DFT results

Sn2HfS2Se4 (space group Cm, no. 8), +1.6% uniaxial strain along [010] | rev-vdW-DF2 | energy relative to the unstrained cell: 1.922 meV/atom | uniaxial stress, positive in tension: 1.544 GPa
Al4Sc2InN7 (space group R3m, no. 160), +2% biaxial strain in the (0001) plane, other dimensions held | GGA-PBEsol | mean electron effective mass: 0.33 electron masses
Pt2Hf2S3Se5 (space group P3m1, no. 156), -1% uniaxial strain along [1-100] | DFT-LDA | calculated smallest direct gap: 0.985 eV
TiMnBr6 (space group R-3, no. 148) | GGA-PBEsol | shear modulus (Hill average): 19.91 GPa | Young's modulus (Hill average): 47.87 GPa | elastic constant C11: 47.03 GPa | elastic constant C12: 8.66 GPa | elastic constant C13: 17.95 GPa | elastic constant C33: 64.17 GPa
SnGa4Sb2Te (space group Fmm2, no. 42), Fmm2 order | r2SCAN meta-GGA | density: 5.422 g/cm³ | mean distance to the nearest neighbour: 2.642 Å | lattice constant a: 8.718 Å | lattice constant b: 26.14 Å | lattice constant c: 12.40 Å
Ag4SiCS6 (space group Pm, no. 6) | OFR2 | onset of strong absorption (10 per μm): 2.143 eV | reflectance at 589 nm: 31.21 % | refractive index at 589 nm: 3.485 | extinction coefficient at 589 nm: 0.386 | refractive index at 193 nm: 1.771 | extinction coefficient at 193 nm: 1.426
Al2NiRu (space group P4/mmm, no. 123) | GAM | bulk modulus: 172 GPa
VSSe (space group Cm) | rev-vdW-DF2 | net magnetic moment: 0.25 μB per atom